With DFT-PBE, we obtain for HfTiZr2O8 (No. 111) (remark: doubtful) a hole effective mass m_h* harmonically averaged over directions of 2.318 m0.
With r2SCAN+rVV10, we obtain for a two-dimensional crystal of 2H-WSSe (No. 186) (number of layers: 3) a hole effective mass m_h* harmonically averaged over directions of 1.161 m0.
Calculations on a sheet of Bi2Sb2S3Te3 (C2/m) (2 layers) with PBE+D3(BJ) yield a hole effective mass m_h* harmonically averaged over directions of 0.478 m0.
With PBE+D3, we obtain for AlGa2PAs2 (No. 1) a hole effective mass m_h* harmonically averaged over directions of 0.187 m0.
Calculations on Mg4Zn3O7 (No. 12) with DFT-PBEsol yield a hole effective mass m_h* harmonically averaged over directions of 1.387 m0.
Calculations on Sc2GeSiO7 (No. 8) with rSCAN (remark: doubtful) yield a hole effective mass m_h* harmonically averaged over directions of 2.920 m0.
Calculations on MgZnSe2 (No. 156) with DFT-PBE yield a hole effective mass m_h* harmonically averaged over directions of 0.346 m0.
With DFT (LDA), we obtain for Ba2SrCaZr4O12 (No. 139) (remark: doubtful) a hole effective mass m_h* harmonically averaged over directions of 1.234 m0.
Calculations on a two-dimensional crystal of Bi2Sb4Se6Te3 (No. 12) (1-layer) with r2SCAN+D3(BJ) yield a hole effective mass m_h* harmonically averaged over directions of 1.073 m0.
With DFT-PBEsol, we obtain for Mg2ZnHgSeTe3 (Pm) (remark: doubtful: the gap is so narrow that the bands may be inverted) a hole effective mass m_h* harmonically averaged over directions of 0.094 m0.
Calculations on a two-dimensional crystal of Sn3S2Se4 (No. 146) (1-layer) with DFT (r2SCAN) yield a hole effective mass m_h* harmonically averaged over directions of 0.828 m0.
With DFT-PBEsol, we obtain for InAlO3 (C2/m) (remark: doubtful) a hole effective mass m_h* harmonically averaged over directions of 5.056 m0.